DFT results

- amorphous GaZnO_x (Ga/Zn = 5/1), Ga atom (bonded to 4 O; to 6 O without the defect; 2.53 Å from the defect) at interstitial H (charge -1; as a hydroxyl; nearest metals Ga at 2.5 Å, Ga at 2.5 Å, Ga at 2.5 Å, Zn at 2.6 Å and Ga at 3.2 Å): HSE06 on r²SCAN geometries (remark: such values missed their lab check; a learned potential made the glass; metals trap two of the electrons) quadrupole coupling C_Q of ⁷¹Ga 25.3 MHz
- amorphous InGaO_x (In/Ga = 3/1), Ga atom (bonded to 4 O; 3.46 Å from the defect) at an O vacancy holding one H (charge -1; as H on metal; the missing O was bonded to 2 In and 2 Ga; nearest metals Ga at 1.8 Å, In at 2.3 Å, In at 2.6 Å, Ga at 3.4 Å and Ga at 3.5 Å): HSE06 on r²SCAN geometries (remark: such values missed their lab check; a learned potential made the glass; the structure isn't a minimum in HSE06; it may ionize in a larger cell; metals trap two of the electrons, and in HSE06 such forms are almost never as stable as charge +1; includes a lasting rearrangement of the glass) quadrupole coupling C_Q of ⁷¹Ga -12.9 MHz
- amorphous In-Ga-Zn oxide (In:Ga:Zn = 3:1:1), Ga atom (bonded to 4 O; 3.35 Å from the defect) at interstitial H (charge -1; as H on metal; nearest metals In at 1.8 Å, In at 1.9 Å, In at 3.1 Å, In at 3.3 Å and Ga at 3.4 Å): r2SCAN meta-GGA (remark: such values missed their lab check; a learned potential made the glass; usually not the lowest form at this charge) quadrupole coupling C_Q of ⁷¹Ga 12.9 MHz, field-gradient asymmetry η 0.62
- amorphous InGaO_x (In/Ga = 1/5), Ga atom (bonded to 5 O; 3.96 Å from the defect) at an O vacancy with one H 2.9 Å away (charge -1; as H on metal; the missing O was bonded to 4 Ga; the metals nearest to the vacant site are Ga at 1.4 Å, Ga at 1.5 Å, Ga at 2.4 Å, Ga at 3.5 Å and Ga at 3.8 Å): HSE06 on r²SCAN geometries (remark: such values missed their lab check; a learned potential made the glass; metals trap two of the electrons, and in HSE06 such forms are almost never as stable as charge +1) quadrupole coupling C_Q of ⁷¹Ga -30.4 MHz
- amorphous GaZnO_x (Ga/Zn = 2/1), Ga atom (neighbours O at 1.82, 1.85, 1.89 and 1.92 Å; nearest metal Zn at 2.63 Å; 2.88 Å from the defect) at interstitial H (charge +1; as a hydroxyl; nearest metals Ga at 2.4 Å, Ga at 2.4 Å, Ga at 2.6 Å, Ga at 2.9 Å and Ga at 2.9 Å): LAK on r²SCAN geometries (remark: such values missed their lab check; a learned potential made the glass; includes a lasting rearrangement of the glass; the sign means little, as η is near 1) quadrupole coupling C_Q of ⁷¹Ga -23.9 MHz, field-gradient asymmetry η 0.99
- amorphous InGaO_x (In/Ga = 2/1), Ga atom (bonded to 5 O at 1.84 to 2.06 Å), defect-free quenched configuration #6: r2SCAN meta-GGA (remark: such values missed their lab check; a learned potential made the glass) quadrupole coupling C_Q of ⁷¹Ga 13.5 MHz, field-gradient asymmetry η 0.42
- amorphous phase of In-Ga-Zn-O with 5:1:6 cation stoichiometry, Ga atom (neighbours O at 1.85, 1.86 and 1.91 Å; H at 1.55 Å; nearest metal Zn at 2.96 Å; 1.55 Å from the defect) at an O vacancy holding two H (charge 0; as one H on metal and a hydroxyl; the missing O was bonded to 2 In and 1 Ga; nearest metals Ga at 1.9 Å, In at 2.3 Å, In at 2.5 Å, Zn at 3.2 Å and Zn at 3.8 Å): r2SCAN meta-GGA (remark: such values missed their lab check; a learned potential made the glass; it may ionize in a larger cell) quadrupole coupling C_Q of ⁷¹Ga -26.0 MHz, field-gradient asymmetry η 0.35
- amorphous In-Ga-Zn oxide (In:Ga:Zn = 1:4:1), Ga atom (bonded to 4 O at 1.82 to 1.85 Å) (the higher in coupling of 2 such), defect-free, quenched sample 4: HSE06 on r²SCAN geometries (remark: such values missed their lab check; a learned potential made the glass) quadrupole coupling C_Q of ⁷¹Ga 13.5 MHz
- amorphous InGaO_x (In/Ga = 1/2), Ga atom (bonded to 5 O at 1.87 to 2.13 Å), defect-free quenched configuration #3: HSE06 on r²SCAN geometries (remark: such values missed their lab check; a learned potential made the glass) quadrupole coupling C_Q of ⁷¹Ga -18.0 MHz
- amorphous In-Ga-Zn oxide (In:Ga:Zn = 1:2:1), Ga atom (bonded to 4 O; 3.91 Å from the defect) at an O vacancy (charge +2; the missing O was bonded to 1 In, 1 Ga and 1 Zn; nearest metals In at 2.1 Å, Zn at 2.3 Å, Ga at 2.6 Å, Ga at 3.7 Å and Ga at 3.9 Å): HSE06 on r²SCAN geometries (remark: such values missed their lab check; a learned potential made the glass) quadrupole coupling C_Q of ⁷¹Ga -14.0 MHz
- amorphous In-Ga-Zn oxide (In:Ga:Zn = 4:1:1), Ga atom (bonded to 4 O; 2.29 Å from the defect) at an O vacancy (charge +2; the missing O was bonded to 2 In, 1 Ga and 1 Zn; nearest metals Zn at 2.2 Å, Ga at 2.3 Å, In at 2.5 Å, In at 2.5 Å and Ga at 3.2 Å): r2SCAN meta-GGA (remark: such values missed their lab check; a learned potential made the glass; includes a lasting rearrangement of the glass) quadrupole coupling C_Q of ⁷¹Ga 16.9 MHz, field-gradient asymmetry η 0.88
- amorphous phase of In-Ga-Zn-O with 3:2:1 cation stoichiometry, Ga atom (bonded to 5 O; 2.94 Å from the defect) at interstitial H (charge -1; as H on metal; nearest metals In at 1.9 Å, In at 2.2 Å, In at 2.7 Å, In at 2.8 Å and Ga at 2.9 Å): HSE06 on r²SCAN geometries (remark: such values missed their lab check; a learned potential made the glass; usually not the lowest form at this charge) quadrupole coupling C_Q of ⁷¹Ga 15.0 MHz
- amorphous Ga-Zn oxide (Ga:Zn = 1:1), Ga atom (bonded to 5 O at 1.84 to 2.20 Å), defect-free, quenched sample 6: r2SCAN meta-GGA (remark: such values missed their lab check; a learned potential made the glass) quadrupole coupling C_Q of ⁷¹Ga 22.3 MHz, field-gradient asymmetry η 0.56
- amorphous In-Ga-Zn oxide (In:Ga:Zn = 2:3:1), Ga atom (bonded to 4 O at 1.80 to 1.91 Å) (the lower in coupling of 2 such), defect-free, quenched sample 4: r2SCAN meta-GGA (remark: such values missed their lab check; a learned potential made the glass) quadrupole coupling C_Q of ⁷¹Ga -16.6 MHz, field-gradient asymmetry η 0.81
- Ga₂O₃ in the amorphous state, Ga atom (bonded to 5 O; to 4 O without the defect; 2.43 Å from the defect) at interstitial H (charge -1; as a hydroxyl; nearest metals Ga at 2.4 Å, Ga at 2.4 Å, Ga at 2.6 Å, Ga at 2.6 Å and Ga at 2.6 Å): HSE06 on r²SCAN geometries (remark: such values missed their lab check; a learned potential made the glass; metals trap two of the electrons; includes a lasting rearrangement of the glass) quadrupole coupling C_Q of ⁷¹Ga 4.0 MHz
- amorphous phase of In-Ga-Zn-O with 1:3:6 cation stoichiometry, Ga atom (bonded to 4 O; 2.97 Å from the defect) at an O vacancy (charge +2; the missing O was bonded to 1 Ga and 3 Zn; nearest metals Zn at 2.0 Å, Zn at 2.0 Å, Ga at 2.2 Å, Zn at 2.8 Å and Ga at 3.0 Å): HSE06 on r²SCAN geometries (remark: such values missed their lab check; a learned potential made the glass; includes a lasting rearrangement of the glass) quadrupole coupling C_Q of ⁷¹Ga 5.9 MHz
- amorphous In-Ga-Zn oxide (In:Ga:Zn = 1:3:2), Ga atom (bonded to 4 O; 2.98 Å from the defect) at interstitial H (charge +1; as a hydroxyl; nearest metals Zn at 2.3 Å, Ga at 2.3 Å, Zn at 2.8 Å, Ga at 2.9 Å and Ga at 3.0 Å): HSE06 on r²SCAN geometries (remark: such values missed their lab check; a learned potential made the glass; includes a lasting rearrangement of the glass) quadrupole coupling C_Q of ⁷¹Ga 14.4 MHz
- amorphous InGaO_x (In/Ga = 1/1), Ga atom (bonded to 4 O at 1.82 to 1.91 Å) (the highest in coupling of 3 such), defect-free quenched configuration #6: r2SCAN meta-GGA (remark: such values missed their lab check; a learned potential made the glass) quadrupole coupling C_Q of ⁷¹Ga 16.6 MHz, field-gradient asymmetry η 0.53
- amorphous phase of In-Ga-Zn-O with 2:1:3 cation stoichiometry, Ga atom (bonded to 5 O at 1.91 to 2.10 Å), defect-free quenched configuration #5: r2SCAN meta-GGA (remark: such values missed their lab check; a learned potential made the glass) quadrupole coupling C_Q of ⁷¹Ga 13.3 MHz, field-gradient asymmetry η 0.14
- amorphous phase of In-Ga-Zn-O with 3:1:2 cation stoichiometry, Ga atom (bonded to 4 O; 2.84 Å from the defect) at interstitial H (charge -1; as a hydroxyl; nearest metals Ga at 2.3 Å, Zn at 2.6 Å, In at 2.7 Å, Ga at 2.8 Å and In at 2.8 Å): r2SCAN meta-GGA (remark: such values missed their lab check; a learned potential made the glass; it may ionize in a larger cell; metals trap two of the electrons, and in HSE06 such forms are almost never as stable as charge +1) quadrupole coupling C_Q of ⁷¹Ga 17.8 MHz, field-gradient asymmetry η 0.70
- amorphous GaZnO_x (Ga/Zn = 1/2), Ga atom (bonded to 4 O; 3.12 Å from the defect) at an O vacancy (charge +2; the missing O was bonded to 1 Ga and 3 Zn; nearest metals Zn at 2.1 Å, Zn at 2.3 Å, Zn at 2.5 Å, Ga at 3.1 Å and Zn at 3.3 Å): LAK on r²SCAN geometries (remark: such values missed their lab check; a learned potential made the glass; includes a lasting rearrangement of the glass) quadrupole coupling C_Q of ⁷¹Ga 36.9 MHz